Calculated properties

[PBEsol on HSE06 geometries] α-Al2O3 (R-3c), Ga on Al's site next to a vacancy of Al, charge 0, spin 3/2, about C1 symmetry, nucleus: O with 3 Al at 1.87 to 1.94 Å, 3.23 Å from the atom with the most spin (remark: a state with opposed spins is lower; the ground state is unsure): ¹⁷O A_iso = -8.79 MHz, anisotropic ¹⁷O hyperfine coupling constant b (A∥ = a + 2b) = -30.4 MHz, quadrupolar coupling constant χ of oxygen-17 = -8.78 MHz, spin density integrated over the atom's Voronoi cell = 0.595 electrons
[PBEsol on HSE06 geometries] monoclinic HfO₂ (P2₁/c, no. 14), nearest-neighbor Sr_{Hf}–Ti_{Hf} pair, charge -1, spin 1/2, about C1 symmetry, nucleus: O with 1 Ti at 1.86 Å, 1 Hf at 2.12 Å, 1 O at 2.12 Å and 1 Sr at 2.50 Å, 2.12 Å from the atom with the most spin (remark: this charge is never the stable one): ¹⁷O A_iso = -41.1 MHz, anisotropic ¹⁷O hyperfine coupling constant b (A∥ = a + 2b) = -55.0 MHz, quadrupolar coupling constant χ of oxygen-17 = -4.97 MHz, spin density integrated over the atom's Voronoi cell = 0.355 electrons
[HSE06] low quartz (SiO₂), nearest-neighbor Mg_{Si}–Naᵢ pair, charge 0, spin 1/2, about C1 symmetry, nucleus: O with 1 Si at 1.61 Å, 1 Mg at 1.92 Å and 1 Na at 2.43 Å, 2.34 Å from the atom with the most spin: ¹⁷O A_iso = -51.0 MHz, anisotropic ¹⁷O hyperfine coupling constant b (A∥ = a + 2b) = -69.3 MHz, quadrupolar coupling constant χ of oxygen-17 = -6.44 MHz, electric field gradient asymmetry parameter = 0.82, spin density integrated over the atom's Voronoi cell = 0.430 electrons, l = 0 projected spin population in the atom's PAW sphere = 0.009 electrons
[HSE06] monoclinic ZrO₂ (P2₁/c, no. 14), nearest-neighbor Si_{Zr}–Ta_{Zr} pair, charge 0, spin 1/2, about C1 symmetry, nucleus: O with 3 Zr at 2.07 to 2.17 Å, 2.8 Å from the atom with the most spin (remark: this charge is never the stable one): ¹⁷O A_iso = -26.9 MHz, anisotropic ¹⁷O hyperfine coupling constant b (A∥ = a + 2b) = -2.70 MHz, quadrupolar coupling constant χ of oxygen-17 = -0.85 MHz, electric field gradient asymmetry parameter = 0.06, spin density integrated over the atom's Voronoi cell = 0.034 electrons, l = 0 projected spin population in the atom's PAW sphere = 0.003 electrons
[DD-PBE0 on HSE06 geometries] hafnon (HfSiO₄), Ge_{Hf}, charge +1, spin 1/2, about C1 symmetry, nucleus: O with 1 Si at 1.61 Å and 2 Hf at 2.11 to 2.24 Å, 2.61 Å from the atom with the most spin: ¹⁷O A_iso = -2.72 MHz, anisotropic ¹⁷O hyperfine coupling constant b (A∥ = a + 2b) = -7.49 MHz, quadrupolar coupling constant χ of oxygen-17 = -2.34 MHz, spin density integrated over the atom's Voronoi cell = 0.040 electrons
[r²SCAN on HSE06 geometries] ordered Hf₀.₅Zr₀.₅O₂ (Pc, no. 7), nearest-neighbor La_{Hf}–Ti_{Hf} pair, polar orthorhombic phase, Hf and Zr in alternate (001) planes, charge 0, spin 1/2, about C1 symmetry, nucleus: O with 2 Hf at 2.05 to 2.13 Å and 1 Zr at 2.18 Å, 2.68 Å from the atom with the most spin (remark: a lower, rearranged state exists; in a test radical the isotropic part was over 25% off the all-electron value): ¹⁷O A_iso = -9.56 MHz, anisotropic ¹⁷O hyperfine coupling constant b (A∥ = a + 2b) = -8.75 MHz
[PBEsol on HSE06 geometries] cubic In₂O₃, nearest-neighbor N_{O}–Zn_{In} pair, charge +1, spin 1/2, on the In site with 6 O at a mean 2.19 Å, about C1 symmetry, nucleus: O with 4 In at 2.14 to 2.24 Å, 2.73 Å from the atom with the most spin: ¹⁷O A_iso = -15.3 MHz, anisotropic ¹⁷O hyperfine coupling constant b (A∥ = a + 2b) = -6.83 MHz, quadrupolar coupling constant χ of oxygen-17 = 1.69 MHz, spin density integrated over the atom's Voronoi cell = 0.041 electrons
[DD-PBE0 on HSE06 geometries] alpha-quartz GeO₂ (P3₁21, no. 152), nearest-neighbor F_{O}–F_{O} pair, charge +1, spin 1/2, about C1 symmetry, nucleus: O with 2 Ge at 1.74 to 1.76 Å, 3.07 Å from the atom with the most spin (remark: this charge is never the stable one): ¹⁷O A_iso = -16.2 MHz, anisotropic ¹⁷O hyperfine coupling constant b (A∥ = a + 2b) = -2.89 MHz, quadrupolar coupling constant χ of oxygen-17 = -7.48 MHz, spin density integrated over the atom's Voronoi cell = 0.027 electrons
[PBEsol on HSE06 geometries] monoclinic Ga₂O₃, nearest-neighbor Si_{Ga}–Ti_{Ga} pair, charge +1, spin 1/2, on the Ga site with 4 O at a mean 1.84 Å and the Ga site with 6 O at a mean 2.00 Å, about Cs symmetry, nucleus: O with 2 Ga at 1.85 Å and 1 Ti at 1.96 Å, 1.96 Å from the atom with the most spin: ¹⁷O A_iso = 1.63 MHz, anisotropic ¹⁷O hyperfine coupling constant b (A∥ = a + 2b) = 0.93 MHz, quadrupolar coupling constant χ of oxygen-17 = 4.66 MHz, spin density integrated over the atom's Voronoi cell = -0.006 electrons
[PBEsol on HSE06 geometries] cubic Y₂O₃, nearest-neighbor F_{O}–Zr_{Y} pair, charge +1, spin 1/2, on the Y site with 6 O at a mean 2.28 Å, about C1 symmetry, nucleus: O with 1 Zr at 2.06 Å and 3 Y at 2.27 to 2.33 Å, 2.06 Å from the atom with the most spin: ¹⁷O A_iso = -10.1 MHz, anisotropic ¹⁷O hyperfine coupling constant b (A∥ = a + 2b) = -5.43 MHz, quadrupolar coupling constant χ of oxygen-17 = 1.07 MHz, spin density integrated over the atom's Voronoi cell = 0.069 electrons
[DD-PBE0 on HSE06 geometries] rock-salt MgO, nearest-neighbor Al_{Mg}–V_{Mg} pair, charge 0, spin 1/2, about Cs symmetry, nucleus: O with 6 Mg at 2.08 to 2.14 Å, 2.94 Å from the atom with the most spin, mean of 2 alike (remark: HSE06, which gave the structure, may spread the hole too far; its structure isn't quite that of the measured centre): ¹⁷O A_iso = -2.29 MHz, anisotropic ¹⁷O hyperfine coupling constant b (A∥ = a + 2b) = -3.90 MHz, quadrupolar coupling constant χ of oxygen-17 = -0.57 MHz, spin density integrated over the atom's Voronoi cell = 0.020 electrons
[HSE06] 4H-SiC (P63mc), Mg on Si's site next to interstitial O, 4H polytype, charge +1, spin 1/2, on the quasi-cubic site of Si, about C1 symmetry, nucleus: O with 1 C at 1.31 Å, 1 Si at 1.70 Å and 1 Mg at 1.99 Å, part of the defect, 2.96 Å from the atom with the most spin (remark: rough, as it's sensitive to the k-mesh): ¹⁷O A_iso = -0.79 MHz, anisotropic ¹⁷O hyperfine coupling constant b (A∥ = a + 2b) = -1.12 MHz
[PBEsol on HSE06 geometries] wurtzite ZnO, nearest-neighbor Cu_{Zn}–S_{O} pair, charge +1, spin 1, about Cs symmetry, nucleus: O with 1 Cu at 1.88 Å and 3 Zn at 1.98 to 2.02 Å, 1.88 Å from the atom with the most spin, mean of 2 alike (remark: another electronic state than HSE06's): ¹⁷O A_iso = -8.62 MHz, anisotropic ¹⁷O hyperfine coupling constant b (A∥ = a + 2b) = -8.09 MHz, quadrupolar coupling constant χ of oxygen-17 = -1.35 MHz, spin density integrated over the atom's Voronoi cell = 0.148 electrons